{"formula": "As3Mg5N2Sr2", "sg": "I4/mmm, tetragonal", "xc": "r2SCAN meta-GGA", "remark": "metallic, and in good metals electrons carry most of the heat", "K/G": 1.45, "speed of longitudinal sound waves [km s⁻¹]": 5.68, "shear wave velocity [km s⁻¹]": 3.41, "average speed of sound [km s⁻¹]": 3.77, "characteristic Debye temperature Θ [K]": 423, "minimum lattice thermal conductivity [W/m-K]": 0.99}